First-principles data

When the reaction cyclo[CCHCCHCH]* → CHCCHCHC* on N-terminated ε-TaN(10-11) is calculated with harmonic transition-state theory on rev-vdW-DF2 (remark: this method missed its lab check on barriers), the log₁₀ of the forward rate constant k_f (s⁻¹) at 200 °C is 1.7, the log₁₀ of the forward rate constant k_f (s⁻¹) at 300 °C is 3.8, the log₁₀ of the forward rate constant k_f (s⁻¹) at 400 °C is 5.3 and the log10 of the reverse rate constant in s⁻¹ at 300 °C is 0.8.
When the reaction CHCHCC* → CHCC* + CH* on Ru(10-15) is calculated with harmonic transition-state theory on RPBE//rev-vdW-DF2, the log₁₀ of the forward rate constant k_f (s⁻¹) at 200 °C is 2.9, the log₁₀ of the forward rate constant k_f (s⁻¹) at 300 °C is 4.8, the log₁₀ of the forward rate constant k_f (s⁻¹) at 400 °C is 6.1 and the log10 of the reverse rate constant in s⁻¹ at 300 °C, per site at unit coverages is 2.3.
We ran harmonic transition-state theory on RPBE//rev-vdW-DF2 on the reaction NH* → H* + N* on Al/Ni-terminated NiAl(110) precovered with 10.7 O per nm² (slab cell with a surface area of 0.94 nm²) (remark: the surface itself rearranges; the layer rearranges into a higher form than its reference, and a lower one may exist) and found that its log₁₀ of the forward rate constant k_f (s⁻¹) at 200 °C is 1.1, its log₁₀ of the forward rate constant k_f (s⁻¹) at 300 °C is 3.3 and its log₁₀ of the forward rate constant k_f (s⁻¹) at 400 °C is 4.8.
When CH3CH(C)NCHCNC* → CH3CH(C)NCHC* + CN* on Ni(111) is calculated with harmonic transition-state theory on optB88-vdW//rev-vdW-DF2 (remark: the same calculation in rev-vdW-DF2 missed its lab check on barriers), the log₁₀ of the forward rate constant k_f (s⁻¹) at 200 °C is 7.1, the log₁₀ of the forward rate constant k_f (s⁻¹) at 300 °C is 8.2, the log₁₀ of the forward rate constant k_f (s⁻¹) at 400 °C is 9.0 and the log10 of the reverse rate constant in s⁻¹ at 300 °C, per site at unit coverages is 4.9.
When the surface reaction cyclo[C(CHC)CCCHCH](a) → CCHCHC(C)CHC(a) on the Rh(211) facet is calculated with harmonic transition-state theory on RPBE//rev-vdW-DF2, the log₁₀ of the forward rate constant k_f (s⁻¹) at 200 °C is 8.0, the log₁₀ of the forward rate constant k_f (s⁻¹) at 300 °C is 8.9, the log₁₀ of the forward rate constant k_f (s⁻¹) at 400 °C is 9.5 and the log10 of the reverse rate constant in s⁻¹ at 300 °C is 5.5.
We ran harmonic transition-state theory on optB88-vdW//rev-vdW-DF2 on the O-transfer step from adsorbed CF2O to the Ir(111) surface, CF2O* → CF2* + O* (remark: the same calculation in rev-vdW-DF2 missed its lab check on barriers) and found that its log₁₀ of the forward rate constant k_f (s⁻¹) at 200 °C is 5.2, its log₁₀ of the forward rate constant k_f (s⁻¹) at 300 °C is 6.6, its log₁₀ of the forward rate constant k_f (s⁻¹) at 400 °C is 7.6, its log10 of the reverse rate constant in s⁻¹ at 300 °C, per site at unit coverages is 6.3 and its base-10 logarithm of the reactive sticking coefficient at 300 °C is -6.9.
When MoOCl4(a) → MoCl4(a) + O(a) on the Si-terminated (112) face of the tetragonal polymorph of MoSi2 is calculated with harmonic transition-state theory on r²SCAN+rVV10//rev-vdW-DF2 (remark: the same calculation in rev-vdW-DF2 missed its lab check on barriers; the surface itself rearranges; an earlier saddle may be higher; it probably has a faster way to split; only an estimate, as no saddle converged; further bonds break past the saddle), the log₁₀ of the forward rate constant k_f (s⁻¹) at 200 °C is 10.9, the log₁₀ of the forward rate constant k_f (s⁻¹) at 300 °C is 11.1, the log₁₀ of the forward rate constant k_f (s⁻¹) at 400 °C is 11.3, the log10 of the reverse rate constant in s⁻¹ at 300 °C, per site at unit coverages is 6.9 and the base-10 logarithm of the reactive sticking coefficient at 300 °C is 0.0.
We ran harmonic transition-state theory on optB88-vdW//rev-vdW-DF2 on the reaction Al(CH3CH(CH2)CH3)3Cl* → Al(CH3CH(CH2)CH3)3* + Cl* on Al/Ir-terminated IrAl(110) (remark: the same calculation in rev-vdW-DF2 missed its lab check on barriers; a bond is so stretched that an adsorbate may be little more than its pieces; the barrier may be far too high, as the path may not begin at the reactant's lowest pose; only an estimate, as no saddle converged) and found that its log₁₀ of the forward rate constant k_f (s⁻¹) at 200 °C is 5.1, its log₁₀ of the forward rate constant k_f (s⁻¹) at 300 °C is 6.3 and its log₁₀ of the forward rate constant k_f (s⁻¹) at 400 °C is 7.1.
We ran harmonic transition-state theory on rev-vdW-DF2 on the reaction AlH(MeCp)* → AlH* + (MeCp)* on Al/Sc-terminated Al3Sc(111) (remark: this method missed its lab check on barriers) and found that its log₁₀ of the forward rate constant k_f (s⁻¹) at 200 °C is 6.9, its log₁₀ of the forward rate constant k_f (s⁻¹) at 300 °C is 8.0, its log₁₀ of the forward rate constant k_f (s⁻¹) at 400 °C is 8.8 and its log10 of the reverse rate constant in s⁻¹ at 300 °C, per site at unit coverages is 5.2.
We ran harmonic transition-state theory on optB88-vdW//rev-vdW-DF2 on the TiSi2(131) surface step SiBrCl(ad) → SiBr(ad) + Cl(ad) (Strukturbericht C54, Si/Ti-terminated, cell edges a < b < c) (remark: the same calculation in rev-vdW-DF2 missed its lab check on barriers) and found that its log₁₀ of the forward rate constant k_f (s⁻¹) at 200 °C is 12.3, its log₁₀ of the forward rate constant k_f (s⁻¹) at 300 °C is 12.3 and its log₁₀ of the forward rate constant k_f (s⁻¹) at 400 °C is 12.3.
When the reaction Ti(N(CH3)2)2* + H* → Ti(N(CH3)2)* + HN(CH3)2* on Al-terminated Al3Ti(110) is calculated with harmonic transition-state theory on optB88-vdW//rev-vdW-DF2 (remark: the same calculation in rev-vdW-DF2 missed its lab check on barriers; the saddle is only one stage's, and another may be higher; DFT didn't follow the whole path), the 200 °C forward rate constant per site at unit coverages, log10(k/s⁻¹) is -3.2, the 300 °C forward rate constant per site at unit coverages, log10(k/s⁻¹) is -0.2 and the 400 °C forward rate constant per site at unit coverages, log10(k/s⁻¹) is 2.0.
We ran harmonic transition-state theory on optB88-vdW//rev-vdW-DF2 on the CH3NH* → CH2NH* + H* step on the Ni-terminated δ-Ni2Si(100) slab (axes b < a < c) (remark: the same calculation in rev-vdW-DF2 missed its lab check on barriers) and found that its log₁₀ of the forward rate constant k_f (s⁻¹) at 200 °C is 3.1, its log₁₀ of the forward rate constant k_f (s⁻¹) at 300 °C is 4.8, its log₁₀ of the forward rate constant k_f (s⁻¹) at 400 °C is 6.0 and its log10 of the reverse rate constant in s⁻¹ at 300 °C, per site at unit coverages is 9.2.